1. Y<sub>3</sub>Zn<sub>9</sub>Al<sub>2</sub> (No. 12), neutral Y-site vacancy (17-fold site), supercell size: 28 atoms, reference: pure elements: vdW-DF2 (remark: doubtful: it includes the strain energy of another functional's geometry) defect formation energy 1.9 eV
2. MgCd<sub>3</sub>ZnTe<sub>5</sub> (No. 8), neutral Zn antisite on the Cd site (site 1 of 3), supercell size: 30 atoms, reference: pure elements: GGA-PBEsol (remark: doubtful) defect formation energy 0.0 eV
3. Au<sub>3</sub>GaAl<sub>2</sub> (No. 11), neutral Al self-interstitial, supercell size: 24 atoms, reference: pure elements: rMS-RPBEl (remark: doubtful: it includes the strain energy of another functional's geometry) defect formation energy 1.2 eV
4. Hf<sub>3</sub>GaC (No. 63), neutral C-site vacancy, supercell size: 30 atoms, reference: pure elements: SevenNet-l3i5 (machine-learned potential) defect formation energy 2.5 eV
5. cubic caesium cadmium chloride (No. 221), neutral Cs self-interstitial, supercell size: 40 atoms, reference: pure elements: r2SCAN+rVV10 defect formation energy 0.5 eV
6. MgBe<sub>2</sub>N<sub>2</sub> (No. 164), neutral N-site vacancy, supercell size: 45 atoms, reference: pure elements: GGA-PBEsol defect formation energy 6.1 eV
7. monazite-type lead selenate, neutral Pb-site vacancy, supercell size: 24 atoms, reference: pure elements: MACE-MPA-0 (machine-learned potential) defect formation energy 6.0 eV
8. ZrCu<sub>4</sub>Al<sub>8</sub> (No. 71), neutral Cu-site vacancy, supercell size: 26 atoms, reference: pure elements: PET-MAD-S 1.6 (machine-learned potential) defect formation energy 0.9 eV
9. ZrSnS<sub>3</sub>Te (No. 156), neutral S-site vacancy (site 2 of 3), supercell size: 24 atoms, reference: pure elements: MACE-MPA-0 (machine-learned potential) (remark: doubtful: it includes the strain energy of another functional's geometry) defect formation energy 1.4 eV
10. Ag<sub>3</sub>MnP<sub>2</sub>O<sub>8</sub> (No. 2), neutral Mn antisite on the P site, supercell size: 42 atoms, reference: pure elements: GGA-PBEsol defect formation energy 3.3 eV
11. SnSi10C (Pm), neutral Si vacancy (site 7 of 10), 48-atom cell, from the pure elements: r2SCAN meta-GGA defect formation energy 3.7 eV
12. MgY<sub>2</sub>HfO<sub>6</sub> (No. 146), neutral Y antisite on the Hf site, supercell size: 40 atoms, reference: pure elements: r2SCAN+D3(BJ)-ATM (remark: doubtful: it includes the strain energy of another functional's geometry) defect formation energy 3.7 eV